Calculated properties

According to phonons alone in r2SCAN, at 300 K, tetragonal Ni2Cu5Be (P4/mmm) (spin-orbit: if heavy) has a ρ_ph(300 K) of 3.25 uOhm cm and a r2SCAN electron mean free path at 300 K, including any spin-orbit correction of 25.1 nm. At the phonons alone in PBEsol, with the spins held in order, at 300 K level, tetragonal NbMnFe2Co4 (I4/mmm) shows a ρ_ph(300 K) of 22.90 uOhm cm and a phonon-limited electron mean free path at 300 K of 8.5 nm. At the the Boltzmann equation for a metal (on r2SCAN's electron-phonon coupling, with PBEsol's spin-orbit correction) level, orthorhombic Ta3B4 (Immm) (spin-orbit: if heavy) shows a ρ_ph(300 K) of 11.28 uOhm cm, a minimum over directions of the phonon-limited resistivity ρ at 300 K (r2SCAN, with SOC correction if any) of 9.44 uOhm cm, a r2SCAN electrical resistivity anisotropy ratio (max/min, including any SOC correction) of 1.37, a r2SCAN electron mean free path at 300 K, including any spin-orbit correction of 10.5 nm, a r2SCAN Drude scattering time τ of electrons at 300 K, including any SOC correction of 13.0 fs and a r2SCAN square-wire resistivity ρ (w = 8 nm, T = 300 K, any SOC correction included) of 20.4 uOhm cm. According to phonons alone in r2SCAN, at 300 K, orthorhombic Sc3P2S (Immm) (spin-orbit: if heavy) has a ρ_ph(300 K) of 13.86 uOhm cm and a r2SCAN electron mean free path at 300 K, including any spin-orbit correction of 13.4 nm. According to the Boltzmann equation for a metal (on r2SCAN's electron-phonon coupling, with PBEsol's spin-orbit correction), MgPd2Sn (Fm-3m) (spin-orbit: if heavy) has a ρ_ph(300 K) of 10.23 uOhm cm, a minimum over directions of the phonon-limited resistivity ρ at 300 K (r2SCAN, with SOC correction if any) of 10.23 uOhm cm, a r2SCAN electrical resistivity anisotropy ratio (max/min, including any SOC correction) of 1.00, a r2SCAN electron mean free path at 300 K, including any spin-orbit correction of 10.8 nm, a r2SCAN Drude scattering time τ of electrons at 300 K, including any SOC correction of 8.4 fs and a r2SCAN square-wire resistivity ρ (w = 8 nm, T = 300 K, any SOC correction included) of 23.8 uOhm cm. As measured, Ti2InC (P63/mmc) has a resistivity of 20 μΩ cm (300 K). According to phonons alone in r2SCAN, at 300 K, Ti2InC MAX phase (spin-orbit: if heavy) has a ρ_ph(300 K) of 11.87 uOhm cm and a r2SCAN electron mean free path at 300 K, including any spin-orbit correction of 18.3 nm. At the the Boltzmann equation for a metal (on r2SCAN's electron-phonon coupling, with PBEsol's spin-orbit correction) level, orthorhombic PdPtBe4 (Pmn2_1) (spin-orbit: if heavy) shows a ρ_ph(300 K) of 18.59 uOhm cm, a minimum over directions of the phonon-limited resistivity ρ at 300 K (r2SCAN, with SOC correction if any) of 11.86 uOhm cm, a r2SCAN electrical resistivity anisotropy ratio (max/min, including any SOC correction) of 2.99, a r2SCAN electron mean free path at 300 K, including any spin-orbit correction of 8.2 nm, a r2SCAN Drude scattering time τ of electrons at 300 K, including any SOC correction of 9.5 fs and a r2SCAN square-wire resistivity ρ (w = 8 nm, T = 300 K, any SOC correction included) of 20.2 uOhm cm. At the the Boltzmann equation for a metal (on r2SCAN's electron-phonon coupling, with PBEsol's spin-orbit correction) level, orthorhombic TaMo3 (Imma) (spin-orbit: if heavy) shows a ρ_ph(300 K) of 5.62 uOhm cm, a minimum over directions of the phonon-limited resistivity ρ at 300 K (r2SCAN, with SOC correction if any) of 4.53 uOhm cm, a r2SCAN electrical resistivity anisotropy ratio (max/min, including any SOC correction) of 1.91, a r2SCAN electron mean free path at 300 K, including any spin-orbit correction of 20.4 nm, a r2SCAN Drude scattering time τ of electrons at 300 K, including any SOC correction of 22.1 fs and a r2SCAN square-wire resistivity ρ (w = 8 nm, T = 300 K, any SOC correction included) of 14.5 uOhm cm. At the the Boltzmann equation for a metal (on r2SCAN's electron-phonon coupling, with PBEsol's spin-orbit correction) level, LiHf3N4 (Pm-3m) (spin-orbit: if heavy) shows a ρ_ph(300 K) of 17.61 uOhm cm, a minimum over directions of the phonon-limited resistivity ρ at 300 K (r2SCAN, with SOC correction if any) of 17.61 uOhm cm, a r2SCAN electrical resistivity anisotropy ratio (max/min, including any SOC correction) of 1.00, a r2SCAN electron mean free path at 300 K, including any spin-orbit correction of 10.3 nm, a r2SCAN Drude scattering time τ of electrons at 300 K, including any SOC correction of 9.7 fs and a r2SCAN square-wire resistivity ρ (w = 8 nm, T = 300 K, any SOC correction included) of 27.1 uOhm cm. At the phonons alone in PBEsol, with the spins held in order, at 300 K level, cubic VFe3 (Fm-3m) shows a ρ_ph(300 K) of 17.45 uOhm cm and a phonon-limited electron mean free path at 300 K of 9.3 nm. According to phonons alone in PBEsol, with the spins held in order, at 300 K, Fe2Ga (P-3m1) has a ρ_ph(300 K) of 6.80 uOhm cm and a phonon-limited electron mean free path at 300 K of 19.4 nm. At the phonons alone in PBEsol, with the spins held in order, at 300 K level, tetragonal Mn2FeCo2 (I4/mmm) shows a ρ_ph(300 K) of 24.86 uOhm cm and a phonon-limited electron mean free path at 300 K of 14.0 nm. At the phonons alone in PBEsol, with the spins held in order, at 300 K level, tetragonal ThMn2Ge2 (I4/mmm) (remark: relaxed again to a volume 8% smaller than its try's) shows a ρ_ph(300 K) of 68.22 uOhm cm and a phonon-limited electron mean free path at 300 K of 3.9 nm. At the phonons alone in r2SCAN, at 300 K level, ScAl2C2 (P-3m1) (spin-orbit: if heavy) shows a ρ_ph(300 K) of 19.39 uOhm cm and a r2SCAN electron mean free path at 300 K, including any spin-orbit correction of 8.1 nm. At the the Boltzmann equation for a metal (on r2SCAN's electron-phonon coupling, with PBEsol's spin-orbit correction) level, V2ReTc (Fm-3m) (spin-orbit: if heavy) shows a ρ_ph(300 K) of 10.86 uOhm cm, a minimum over directions of the phonon-limited resistivity ρ at 300 K (r2SCAN, with SOC correction if any) of 10.86 uOhm cm, a r2SCAN electrical resistivity anisotropy ratio (max/min, including any SOC correction) of 1.00, a r2SCAN electron mean free path at 300 K, including any spin-orbit correction of 17.7 nm, a r2SCAN Drude scattering time τ of electrons at 300 K, including any SOC correction of 23.4 fs and a r2SCAN square-wire resistivity ρ (w = 8 nm, T = 300 K, any SOC correction included) of 31.2 uOhm cm. At the phonons alone in r2SCAN, at 300 K level, orthorhombic Sc2AlSi2 (Immm) (spin-orbit: if heavy) shows a ρ_ph(300 K) of 19.72 uOhm cm and a r2SCAN electron mean free path at 300 K, including any spin-orbit correction of 8.4 nm.